First-principles data

| compound | space group | method | result |
|---|---|---|---|
| Sn4SiSe6 | Cc | r2SCAN+rVV10 | electron mass (at 11° from a) 0.94 m_e; electron mass (along b) 1.4 m_e; electron mass (at 11° from the normal to the ab plane) 2.2 m_e |
| LaScGa2 | Fm-3m | DFT-r2SCAN | permittivity at 633 nm (ε1) -4.7; permittivity at 633 nm (ε2) 27 |